First-principles data

With PW91, we obtain for 4H-Ge in P63/mmc (-1% biaxial strain in the (0001) plane) a lowest q = 0 optical phonon frequency ν_opt (minus sign if imaginary) of 46.84 cm⁻¹.